Computed values

Ge–Ge scission by HF in aqueous media (germanium modeled as the Ge(GeH3)(OH)2–GeH3 cluster) (no added explicit water, 1 mol L⁻¹ etchant, direct reaction path bypassing any adduct) was studied in PBE0-D3(BJ)/SMD//B3LYP-D4 (remark: this method missed its lab check; ωB97M-V's barriers for Ge and SiGe are far above those from measured etch rates), where its Gibbs energy barrier at 25 °C (largest rise from the reactants or any minimum reached first) equals 177.8 kJ/mol and its log10 of the Eyring rate per bond in s⁻¹ (25 °C, 1 mol/L of etchant) equals -18.4.
Within ωB97M-V/SMD//B3LYP-D4, Ge–O bond cleavage in Ge(OH)3-OSiH3, a cluster model of oxidized SiGe, via acidic hydrolysis with H3O⁺ in aqueous solution (etchant at 1 mol/L, no additional explicit waters, associative path) (remark: this method missed its lab check; with so few waters the barrier may be far off) is found to have a Gibbs energy barrier at 25 °C (largest rise from the reactants or any minimum reached first) of 52.1 kJ/mol, a log10 of the Eyring rate per bond in s⁻¹ (25 °C, 1 mol/L of etchant) of 3.7 and a log10 of the second-order Eyring rate constant per bond in L mol⁻¹ s⁻¹ (25 °C, dilute limit) of 3.9.
the cleavage of the Si-C bond of SiF3-CH2Cl by water in aqueous solution, with SiF3-CH2Cl as a cluster model of a low-k film as made or after a plasma (pure water, 3 explicit water molecules added, via the associative pathway) was studied in LC-ωPBE-D3(BJ)/SMD//B3LYP-D4 (remark: this method missed its lab check), where its Gibbs energy barrier at 25 °C (largest rise from the reactants or any minimum reached first) equals 138.6 kJ/mol and its log10 of the Eyring rate per bond in s⁻¹ (25 °C, in pure water) equals -11.5.
Within ωB97M-V/SMD//B3LYP-D4, the cleavage of the Al–P bond by HCl in water for the Al(OH)2(H2O)-PH2 cluster model of AlP (3 additional explicit water molecules, 1 M pre-associated etchant, alternative to the lowest pathway found, incoming group binds to the metal first) (remark: this method missed its lab check; the metal has fewer neighbors than in many solids, so may react far more easily than its film; the metal may hold too few waters; ωB97M-V's barriers on metals are below measured ones) is found to have a Gibbs energy barrier at 25 °C (largest rise from the reactants or any minimum reached first) of 47.4 kJ/mol.
Within LC-ωPBE-D3(BJ)/SMD//B3LYP-D4, the aqueous cleavage of the Si-O bond of Si(OH)2-O in the ring Si(OH)2O(SiH2O)4 (a cluster model of SiO2) by HF with H3PO4 (associative mechanism, 3 additional explicit waters, preformed etchant complex at 1 mol/L) (remark: this method missed its lab check) is found to have a Gibbs energy barrier at 25 °C (largest rise from the reactants or any minimum reached first) of 44.6 kJ/mol and a log10 of the Eyring rate per bond in s⁻¹ (25 °C, 1 mol/L of preassociated etchant) of 5.0.
Within r2SCAN-D4/SMD//B3LYP-D4, the aqueous cleavage of the Si-Sb bond of Si(OH)3-SbH2 (a cluster model of antimony-doped silicon) by water (pure water, 3 explicit water molecules added, via the associative pathway) (remark: this method missed its lab check) is found to have a Gibbs energy barrier at 25 °C (largest rise from the reactants or any minimum reached first) of 57.0 kJ/mol and a log10 of the Eyring rate per bond in s⁻¹ (25 °C, in pure water) of 2.8.
the aqueous cleavage of the Ti-O bond of Ti(OSiH3)2(OH)-OSiH3 (a cluster model of a silicate of Ti) by H3PO4 (3 further explicit waters, etchant at 1 mol/L, a path on which the metal first binds the new group) was studied in LC-ωPBE-D3(BJ)/SMD//B3LYP-D4 (remark: this method missed its lab check; rough, as its top isn't a saddle; the metal has fewer neighbors than in many solids, so may react far more easily than its film; the metal may hold too few waters; ωB97M-V's barriers on metals are below measured ones; forms with a further bridge, which can be much lower, were left out), where its Gibbs energy barrier at 25 °C (largest rise from the reactants or any minimum reached first) equals 43.5 kJ/mol and its log10 of the Eyring rate per bond in s⁻¹ (25 °C, 1 mol/L of etchant) equals 5.2.
the aqueous cleavage of the Si-C bond of SiF3-CH=CH2 (a cluster model of a low-k film, as made or after a plasma) by HF2⁻ (3 further explicit waters, etchant at 1 mol/L, associative path) was studied in ωB97M-V/C-PCM//B3LYP-D4 (remark: this method missed its lab check), where its Gibbs energy barrier at 25 °C (largest rise from the reactants or any minimum reached first) equals 85.7 kJ/mol and its log10 of the Eyring rate per bond in s⁻¹ (25 °C, 1 mol/L of etchant) equals -2.2.